{"compound": "NiAlON", "space_group": "P4/nmm", "method": "r2SCAN", "shear modulus μ [GPa]": 65.6, "E [GPa]": 176, "negative ratio of transverse to axial strain": 0.34, "theoretical density [g/cm3]": 4.72, "bulk modulus B [GPa]": 165, "elastic anisotropy index Aᵁ": 2.5}